First-principles data

Q: What does r²SCAN give for wurtzite CdS (P6₃mc) containing 1.2×10²¹ cm⁻³ of In on the Cd site (6.25% substitution) (periodically repeated neutral impurity, at the pure host's r2SCAN+rVV10 lattice constants, SOC not included) (remark: not checked against measurements)?
A: The spectral weight kept by the unfolded band (at the Fermi surface) is 67 %, the share of the band on In (at the Fermi surface) is 27 % and the share of the band on the replaced atom before doping (at the Fermi surface) is 2.9 %.